Computed values

| compound | space group | case | functional | elastic strain energy [meV/atom] | avg. in-plane stress (+ = tension) [GPa] |
|---|---|---|---|---|---|
| Zn4CdSe4Te | R3m | biaxially strained by +0.8% in the (11-20) plane | DFT (r2SCAN) | 1.078 | 0.862 |
| Ba2MgIn3 | Cm | +1.5% biaxial strain in the (001) plane, other dimensions held | SevenNet-l3i5 (machine-learned potential) | 3.124 | 0.959 |
| B2NP | R3m | +4.5% biaxial strain in the (10-10) plane, other dimensions held | GFN1-xTB (tight binding) | 61.23 | 22.27 |
| HgAg2GeTe4 | I-42m | biaxially strained by +1% in the (100) plane | PET-OMat-S+D3(BJ) (machine-learned potential) | 0.671 | 0.330 |